- K<sub>2</sub>CdO<sub>2</sub>(010) surface in #60, 9.2 Å thick: HISS calculated minimum vertical band gap 2.695 eV
- HgNO<sub>3</sub>I in #62, two-dimensional crystal, thickness of 2 layers: r²SCAN calculated minimum vertical band gap 2.730 eV
- RbLiSnF<sub>6</sub> in #149: HSE calculated minimum vertical band gap 8.045 eV
- CaMgSb2 in Pmmn, (100) surface, 8.7 Å film: HISS calculated minimum vertical band gap 0.617 eV
- ZnWN<sub>2</sub>(11-20) surface in #194, 7.2 Å thick: r2SCAN+SOC calculated minimum vertical band gap 0.457 eV
- LiCaBi(001) surface in #62, 12.6 Å thick: HSE calculated minimum vertical band gap 0.950 eV
- SnSeTe(100) surface in #12, 5.8 Å thick: GGA-PBEsol (remark: doubtful: the gap is so narrow that the bands may be crossed or inverted) calculated minimum vertical band gap 0.257 eV
- InGaPSb(100) surface in #25, 14.7 Å thick: sX-LDA calculated minimum vertical band gap 0.561 eV
- Pb<sub>4</sub>SnTe<sub>5</sub>(100) surface in #139, 9.1 Å thick: HSE03 calculated minimum vertical band gap 1.019 eV [experiment: Pb0.8Sn0.2Te (alloy, Fm-3m): band gap = 0.21 eV (300 K, p-type, electrolyte contact, near-surface region, capacitance-voltage extrapolation)]
- Li<sub>2</sub>BaGeO<sub>4</sub>(100) surface in #121, 8.1 Å thick: HSE calculated minimum vertical band gap 4.396 eV
- BeGeSb<sub>2</sub>(110) surface in #122, 8.2 Å thick: r²SCAN (remark: doubtful: the gap is so narrow that the bands may be crossed or inverted) calculated minimum vertical band gap 0.727 eV
- InAl<sub>2</sub>B<sub>2</sub>As<sub>5</sub>(11-20) surface in #160, 3.8 Å thick: HSE calculated minimum vertical band gap 2.105 eV